ordered TlBr0.25Cl0.75 (#221) by DFT-PBEsol → energy of mixing from TlBr and TlCl in the Fm-3m structure 6.310 meV/atom